DFT results

orthorhombic Rh2Pt (space group Pnma, #62), Lu in dilute solid solution by r²SCAN => enthalpy of solution of Lu -2.56 eV, enthalpy of solution of Lu at saturation 1.79 eV, relaxation volume of the Lu solute 7.4 Å3, binding energy Eb of the Lu–vacancy pair 0.19 eV
hexagonal Ta5N6 (space group P63/mcm, #193), Lu in dilute solid solution by r²SCAN => enthalpy of solution of Lu -3.76 eV, enthalpy of solution of Lu at saturation -0.26 eV, relaxation volume of the Lu solute 4.1 Å3
tetragonal dizirconium silicide (Zr2Si) (space group I4/mcm, #140), Lu in dilute solid solution by r²SCAN => enthalpy of solution of Lu 0.34 eV, enthalpy of solution of Lu at saturation 0.44 eV, relaxation volume of the Lu solute 3.7 Å3, binding energy Eb of the Lu–vacancy pair 0.20 eV
monoclinic HfTa5C5 (space group C2/m, #12), Lu in dilute solid solution by r²SCAN => enthalpy of solution of Lu -0.72 eV, enthalpy of solution of Lu at saturation 0.08 eV, relaxation volume of the Lu solute 2.2 Å3